First-principles data

Q: What does r2SCAN meta-GGA give for In2AlN2As [Pm]?
A: The D(E) averaged from about 0.4 eV below to about 0.4 eV above E<sub>F</sub> is 0.088 states/eV per atom.